When CuCd₂AlTe₄ [I4̄2m, No. 121] is calculated with r2SCAN+rVV10, the K0 is 50 GPa.
When V₃BC₂ [Cmcm, No. 63] is calculated with r2SCAN meta-GGA, the K0 is 294 GPa.
We ran r2SCAN+rVV10 on PbSnS₂ [P2₁/c, No. 14] and found that its K0 is 34 GPa.
When ScCu₃Al₂ [P3̄m1, No. 164] is calculated with r2SCAN meta-GGA, the K0 is 110 GPa.
We ran r2SCAN meta-GGA on matlockite-type bismuth oxyiodide and found that its K0 is 26 GPa.
We ran r2SCAN+rVV10 on CaNiCo₂O₆ [R3̄, No. 148] and found that its K0 is 135 GPa.
We ran r2SCAN meta-GGA on Ta5C4 [I4/m] and found that its K0 is 293 GPa.
When Rh2Te5 [P-1] is calculated with r2SCAN+rVV10, the K0 is 73 GPa.
When NaInTe₂ [I4̄2d, No. 122] is calculated with r2SCAN+rVV10, the K0 is 20 GPa.
We ran r2SCAN meta-GGA on InP₄N₆ [C2/m, No. 12] and found that its K0 is 75 GPa.
When Mg₄HgCd₂ZnSb₁₆ [I222, No. 23] is calculated with r2SCAN+rVV10, the K0 is 35 GPa.
We ran r2SCAN+rVV10 on HgCd3Se4 [I-42m] and found that its K0 is 54 GPa.
When Cs₅ScWO₄(BO₃)₂ [P2₁, No. 4] is calculated with r2SCAN meta-GGA, the K0 is 16 GPa.
We ran r2SCAN+rVV10 on Li₃Ag₃PbBr₈ [R3̄m, No. 166] and found that its K0 is 31 GPa.
Measurements on NaNbO3 (Pbcm) find a bulk modulus of 157.5 GPa (298 K). When P-phase sodium niobate [Pbcm, No. 57] is calculated with r2SCAN meta-GGA, the K0 is 119 GPa.
We ran r2SCAN meta-GGA on SrRh2O4 [Pnma] and found that its K0 is 191 GPa.